Simulation summary

At the DFT (PBE) level, Zn₃SO₂ (110) (#36) (5.2-Å-thick slab) shows a ⟨dNN⟩ of 1.993 Å, a film thickness t from the outermost nuclear positions of 4.420 Å and a smallest interatomic separation of 1.907 Å.
At the r2SCAN+D3(BJ) level, a sheet of WMoS3Se (Cm) (3 layers) shows a ⟨dNN⟩ of 2.422 Å, a vertical height h between the lowest and highest atoms of 15.89 Å and an average interlayer distance d of 6.310 Å.
According to DFT (PBEsol), NiAg₃ (111) (#221) (6.8-Å-thick slab) has a ⟨dNN⟩ of 2.708 Å, a film thickness t from the outermost nuclear positions of 4.564 Å and a smallest interatomic separation of 2.653 Å.
According to DFT (PBEsol), the (001) surface of V4GaS8 (F-43m) (9.6 Å film) has a ⟨dNN⟩ of 2.274 Å, a film thickness t from the outermost nuclear positions of 7.511 Å and a smallest interatomic separation of 2.200 Å.
According to PBE+D3(BJ), an ultrathin sheet of WSeS (#164) (2-layer-thick film) has a ⟨dNN⟩ of 2.454 Å, a vertical height h between the lowest and highest atoms of 9.577 Å and an average interlayer distance d of 6.374 Å.
At the DFT (PBE) level, the (10-10) surface of hcp Ru (P63/mmc) (4.7 Å film) shows a ⟨dNN⟩ of 2.591 Å, a film thickness t from the outermost nuclear positions of 2.841 Å and a smallest interatomic separation of 2.591 Å.
According to DFT (PBEsol), the (110) surface of PtSn4 (Ccce) (11.2 Å film) has a ⟨dNN⟩ of 2.711 Å, a film thickness t from the outermost nuclear positions of 10.31 Å and a smallest interatomic separation of 2.678 Å.
According to DFT (PBEsol), a (100) surface slab of CaPd₂As₂ (about 9 Å thick, orientation given in the ordered crystal's axes, with silicon in place of the outermost arsenic) has a ⟨dNN⟩ of 2.545 Å, a vertical height h between the lowest and highest atoms of 6.564 Å and a shortest interatomic distance between a substituted site and the remainder of the film of 2.397 Å.
At the DFT (PBEsol) level, B1 ZrN (001) (18.2-Å-thick slab) shows a ⟨dNN⟩ of 2.237 Å, a film thickness t from the outermost nuclear positions of 16.03 Å and a smallest interatomic separation of 2.146 Å.
At the DFT (PBEsol) level, Ge₃Si₆C (010) (#8) (5.6-Å-thick slab) shows a ⟨dNN⟩ of 2.197 Å, a film thickness t from the outermost nuclear positions of 4.668 Å and a smallest interatomic separation of 1.895 Å.
At the PBE+D3(BJ) level, an ultrathin sheet of ordered SnSe₀.₇₅S₁.₂₅ (#8) (1L) shows a ⟨dNN⟩ of 2.621 Å, a vertical height h between the lowest and highest atoms of 3.282 Å, a cell length a of 7.449 Å and a cell parameter along the b axis of 12.89 Å.
At the DFT (PBEsol) level, TiGeO₄ (010) (#65) (6.4-Å-thick slab) shows a ⟨dNN⟩ of 1.843 Å, a film thickness t from the outermost nuclear positions of 5.972 Å and a smallest interatomic separation of 1.791 Å.
According to DFT-LDA, AuCu₂ (112̄0) (#164) (6.8-Å-thick slab) has a ⟨dNN⟩ of 2.443 Å, a film thickness t from the outermost nuclear positions of 5.587 Å and a smallest interatomic separation of 2.353 Å.
According to DFT-LDA, the (010) surface of PtPdSi2 (Pmc21) (17.8 Å film) has a ⟨dNN⟩ of 2.387 Å, a film thickness t from the outermost nuclear positions of 16.54 Å and a smallest interatomic separation of 2.347 Å.
According to DFT (PBEsol), HfZrMo₂C₄ (010) (#12) (4.7-Å-thick slab) has a ⟨dNN⟩ of 2.107 Å, a film thickness t from the outermost nuclear positions of 3.198 Å and a smallest interatomic separation of 2.040 Å.
According to DFT (PBE), Hf₃WO₈ (100) (#65) (6.8-Å-thick slab) has a ⟨dNN⟩ of 1.967 Å, a film thickness t from the outermost nuclear positions of 6.568 Å and a smallest interatomic separation of 1.800 Å.
According to DFT (PBEsol), PdNi₂ (010) (#71) (5.3-Å-thick slab) has a ⟨dNN⟩ of 2.472 Å, a film thickness t from the outermost nuclear positions of 3.598 Å and a smallest interatomic separation of 2.446 Å.
According to DFT (PBE), ZrPtSi (010) (#62) (7.8-Å-thick slab) has a ⟨dNN⟩ of 2.540 Å, a film thickness t from the outermost nuclear positions of 6.239 Å and a smallest interatomic separation of 2.387 Å.
According to DFT (PBEsol), ZnSiAsBi (112̄0) (#160) (4.2-Å-thick slab) has a ⟨dNN⟩ of 2.393 Å, a film thickness t from the outermost nuclear positions of 2.720 Å and a smallest interatomic separation of 2.290 Å.
According to DFT (PBEsol), the (110) surface of fluorite CdF2 (Fm-3m) (21.0 Å film) has a ⟨dNN⟩ of 2.306 Å, a film thickness t from the outermost nuclear positions of 19.11 Å and a smallest interatomic separation of 2.244 Å.
At the DFT (PBE) level, Cs₂SnBr₂I₄ (110) (#44) (20.6-Å-thick slab) shows a ⟨dNN⟩ of 3.068 Å, a film thickness t from the outermost nuclear positions of 17.17 Å and a smallest interatomic separation of 2.658 Å.
According to DFT (PBEsol), the (11-20) surface of GeSb2Se4 (R-3m) (9.6 Å film) has a ⟨dNN⟩ of 2.543 Å, a film thickness t from the outermost nuclear positions of 8.350 Å and a smallest interatomic separation of 2.339 Å.
At the DFT (PBE) level, Al₄BiAs₂Sb (112̄0) (#160) (10.7-Å-thick slab) shows a ⟨dNN⟩ of 2.533 Å, a film thickness t from the outermost nuclear positions of 9.639 Å and a smallest interatomic separation of 2.444 Å.
According to DFT (PBEsol), the (110) surface of L10 FeNi (P4/mmm) (7.0 Å film) has a ⟨dNN⟩ of 2.435 Å, a film thickness t from the outermost nuclear positions of 5.229 Å and a smallest interatomic separation of 2.426 Å.